Calculations on a 2D slab of Ga$_2$In$_2$SSe$_3$ with PBEsol+D3 (remark: doubtful) yield an orientationally averaged effective hole mass (harmonic average) of 0.297 m_e. Calculations on InAlO3 (Cm) with PBE+D3(BJ) (remark: doubtful) yield an orientationally averaged effective hole mass (harmonic average) of 3.143 m_e.